We ran rev-vdW-DF2 on an ordered monolayer of the alcohol C8H18O (R-OH → RO* + H*, R = octyl, H* on a surface anion) on uncovered (110) surface of GeO₂ with the rutile structure (3.74 molecules per nm², 2 per cell) (remark: this kind of calculation missed its lab check; sensitive to the slab's thickness; protons moved, so the layer isn't quite the equation's product) and found that its monolayer height, measured from the uncoated surface's highest atom to the molecules' highest atom with H omitted is 7.9 Å.
We ran rev-vdW-DF2 on an ordered monolayer of the phosphonic acid C4H11O3P (R-PO(OH)2 → RPO3H* + ½ H2, R = butyl) on bare WC(0001), ending in W (3.42 molecules per nm², 1 per cell) (remark: this kind of calculation missed its lab check) and found that its monolayer height, measured from the uncoated surface's highest atom to the molecules' highest atom with H omitted is 6.7 Å.
We ran rev-vdW-DF2 on an ordered monolayer of the phosphonic acid C8H19O3P (R-PO(OH)2 → RPO3H* + ½ H2, R = octyl) on clean Ru(101̄0) (3.49 molecules per nm², 2 per cell) (remark: this kind of calculation missed its lab check) and found that its monolayer height, measured from the uncoated surface's highest atom to the molecules' highest atom with H omitted is 9.3 Å.
We ran rev-vdW-DF2 on an ordered monolayer of the phosphonic acid C12H24F3O3P (R-PO(OH)2 → RPO3H* + H*, R = 12,12,12-trifluorododecyl, H* on a surface anion) on TiO₂ (anatase, (101) surface, no adsorbates) (3.88 molecules per nm², 3 per cell) (remark: this kind of calculation missed its lab check; protons moved, so the layer isn't quite the equation's product) and found that its monolayer height, measured from the uncoated surface's highest atom to the molecules' highest atom with H omitted is 14.5 Å.
When an ordered monolayer of the sulfonic acid C8H18O3S (R-SO3H → RSO3* + H*, R = octyl, H* on a surface anion) on pristine MgO(100) (3.25 molecules per nm², 2 per cell) is calculated with rev-vdW-DF2 (remark: this kind of calculation missed its lab check), the monolayer height, measured from the uncoated surface's highest atom to the molecules' highest atom with H omitted is 9.4 Å.
We ran rev-vdW-DF2 on an ordered monolayer of the carboxylic acid C12H22O2 (R-COOH → RCOO* + ½ H2, R = undec-10-enyl) on pristine RuAl(110) (3.19 molecules per nm², 2 per cell) (remark: this kind of calculation missed its lab check; r2SCAN+rVV10's magnetism here may be an artefact) and found that its monolayer height, measured from the uncoated surface's highest atom to the molecules' highest atom with H omitted is 10.6 Å.
We ran rev-vdW-DF2 on an ordered monolayer of the phosphonic acid C11H26NO3P (R-PO(OH)2 → RPO3H* + H*, R = 11-aminoundecyl, H* on a surface anion) on pristine GaN(101̄0) (4.06 molecules per nm², 2 per cell) (remark: this kind of calculation missed its lab check; protons moved, so the layer isn't quite the equation's product) and found that its monolayer height, measured from the uncoated surface's highest atom to the molecules' highest atom with H omitted is 14.1 Å.
When an ordered monolayer of the carboxylic acid C13H26O2 (R-COOH → RCOO* + ½ H2, R = dodecyl) on clean Nb(110) (5.21 molecules per nm², 2 per cell) is calculated with rev-vdW-DF2 (remark: this kind of calculation missed its lab check; a carboxylate has bent over, and binds through its carbon too), the monolayer height, measured from the uncoated surface's highest atom to the molecules' highest atom with H omitted is 15.5 Å.
When an ordered monolayer of the carboxylic acid C5H10O2 (R-COOH → RCOO* + ½ H2, R = butyl) on bare tetragonal W₂N(001), of the β-Mo₂N type (3.64 molecules per nm², 2 per cell) is calculated with rev-vdW-DF2 (remark: this kind of calculation missed its lab check), the monolayer height, measured from the uncoated surface's highest atom to the molecules' highest atom with H omitted is 5.4 Å.
We ran rev-vdW-DF2 on an ordered monolayer of the amine C12H27N (R-NH2 → RNH2*, R = dodecyl) on pristine TiC(100) (4.29 molecules per nm², 2 per cell) (remark: this kind of calculation missed its lab check) and found that its monolayer height, measured from the uncoated surface's highest atom to the molecules' highest atom with H omitted is 13.9 Å.
We ran rev-vdW-DF2 on an ordered monolayer of the phosphonic acid C11H25O3P (R-PO(OH)2 → RPO3H* + ½ H2, R = undecyl) on clean Rh(111) (3.22 molecules per nm², 1 per cell) (remark: this kind of calculation missed its lab check) and found that its monolayer height, measured from the uncoated surface's highest atom to the molecules' highest atom with H omitted is 12.1 Å.
We ran rev-vdW-DF2 on an ordered monolayer of the alcohol C12H26O (R-OH → RO* + H*, R = dodecyl, H* on a surface anion) on clean wurtzite ZnO(101̄0) (2.98 molecules per nm², 1 per cell) (remark: this kind of calculation missed its lab check) and found that its monolayer height, measured from the uncoated surface's highest atom to the molecules' highest atom with H omitted is 9.1 Å.